Calculated properties

crystal; symmetry; theory; field gradient Vzz (K) [×10²¹ V/m²]; field gradient's asymmetry (K); quadrupole coupling size (K) [MHz]; highest NQR line (K) [MHz]; field gradient Vzz (Li) [×10²¹ V/m²]; field gradient's asymmetry (Li)
ordered K0.5Li0.5Se; I-42d; r2SCAN+rVV10; -0.18; 0.00; 0.263; 0.132; -0.09; 0.00